Simulation summary

[LDA] Pt2Pd2SiGe in #74 (remark: doubtful: it includes the strain energy of another functional's geometry): PdPtGe–PdPtSi mixing energy (P4/nmm endmembers as reference) = 3.592 meV/atom